Simulation summary

[DFT (PBE)] ordered Pb2Si0.5Ge0.5 (101) surface (No. 123), 8.3-Å-thick slab: E_vac − EF = 3.7 eV
[DFT (PBE)] RuCoCuAl3 (010) surface (No. 38), 6.2-Å-thick slab: DOS near EF (about ±0.2 eV) = 0.625 states/eV per atom, spin polarisation near the Fermi level = 0.15 %